Calculated properties

Task: estimate the r²SCAN result for monoclinic Sc8IrAu2 in No. 12.
Answer: DOS at EF 0.36 per eV per atom

Q: What does r²SCAN give for CaY2ScSe4 in P2/m?
A: The Sc–Se nearest-neighbor distance is 2.80 Å, the Ca–Se nearest-neighbor distance is 2.86 Å and the Y–Se nearest-neighbor distance is 2.86 Å.

Q: What does r²SCAN+rVV10 give for monoclinic Cs2Sc2US6 in No. 12?
A: The S 3p electron count per atom (filled states) is 4.8 and the mean energy of the filled sulfur 3p states measured from the valence band edge is -2.85 eV.

Task: estimate the r²SCAN result for tetragonal Zr2MnCoIr2Al2 in No. 115.
Answer: Co–Al nearest-neighbor distance 2.69 Å, Ir–Al nearest-neighbor distance 2.69 Å, Zr–Co nearest-neighbor distance 2.71 Å, Zr–Ir nearest-neighbor distance 2.71 Å and Zr–Mn nearest-neighbor distance 2.75 Å

Q: What does r²SCAN give for rhombohedral YAlS3 in No. 148?
A: The V/N is 21.1 A^3/atom.

Q: What does r²SCAN give for hexagonal MgRuP in No. 189?
A: The average Bader volume of Mg is 5.0 Å3, the average Bader volume of Ru is 18.4 Å3 and the average Bader volume of P is 19.0 Å3.

Q: What does r²SCAN+rVV10 give for orthorhombic K(H2S)(SH) in No. 36?
A: The mean net atomic charge of K from Bader analysis is 0.84 e, the mean net atomic charge of H from Bader analysis is 0.04 e and the mean net atomic charge of S from Bader analysis is -0.48 e.

Task: estimate the r²SCAN result for orthorhombic La2ZnAl3 in No. 69.
Answer: avg. Im ε_inter for λ from 800 to 2500 nm 23

Q: What does r²SCAN give for trigonal Cu4Zn3Al2 in No. 164?
A: The mean net atomic charge of Cu from Bader analysis is -0.73 e, the mean net atomic charge of Zn from Bader analysis is 0.02 e and the mean net atomic charge of Al from Bader analysis is 1.42 e.

Task: estimate the r²SCAN+U result for monoclinic SrCuTeO5 in No. 15.
Answer: average Bader volume of Sr 16.3 Å3, average Bader volume of Cu 11.4 Å3, average Bader volume of Te 8.5 Å3 and average Bader volume of O 13.7 Å3

Q: What does HSE give for tetragonal CaPb2Cl6 in No. 136?
A: The computed band gap is 4.64 eV.

Task: estimate the r²SCAN result for Y2RhIr in Fm-3m.
Answer: average Bader volume of Y 14.0 Å3, average Bader volume of Rh 23.7 Å3 and average Bader volume of Ir 27.8 Å3